DFT results

β-Si<sub>3</sub>N<sub>4</sub>(0001) surface with 6.0 OH groups and 6.0 NH groups per nm², etch step (*N)2Si(OH)2 + H2O(g) + H2O(g) → (*N)Si(OH)3 + *NH + H2O(g) (H2O breaking the Si-N back bond, with a second H2O as the proton's relay; once the site has reacted with 1 H2O; the site also has a dative bond to *NH2), periodic slab with a lateral area of 1.50 nm² / r2SCAN+rVV10 (remark: the surface is metastable, as it has a lower form) / E<sub>coads</sub>(with ZPE) − E<sub>coads</sub>(without ZPE) for both molecules before reaction: 0.22 eV